Calculated properties

| formula | space group | method | remark | bulk modulus B [GPa] |
|---|---|---|---|---|
| orthorhombic MnFe₅Co₆ | Cmmm, orthorhombic | PBEsol | doubtful | 130 |
| Co3Pd | Pmmn | r2SCAN | - | 206 |
| Pt7Co4 | P-1 | PET-OMat-S (machine-learned potential) | - | 200 |
| tetragonal LaCoPb | P4/nmm, tetragonal | PBEsol | - | 63 |
| Ti5Fe4Au | P4/mmm | SevenNet-0 (machine-learned potential) | - | 150 |
| AgZn2GaTe4 | I-42m | SevenNet-0 (machine-learned potential) | - | 39 |
| tetragonal Nb₂Mn₄GeSi | P4/mmm, tetragonal | r2SCAN | doubtful: it relaxed to a cell whose proportions differ from the given one's by over 8% | 102 |
| rhombohedral Pt₃Pd₄ | R3, rhombohedral | r2SCAN | - | 222 |
| Pt7Ni | I4/mmm | SevenNet-l3i5 (machine-learned potential) | not the ground state | 248 |
| tetragonal MoWIr₄Cd₂ | P4/mmm, tetragonal | PET-OMat-S (machine-learned potential) | - | 205 |
| tetragonal K₂NaZnF₆ | I4/m, tetragonal | r2SCAN | doubtful | 50 |
| hexagonal TiCo₇ | P6̄m2, hexagonal | PET-OMat-S (machine-learned potential) | - | 165 |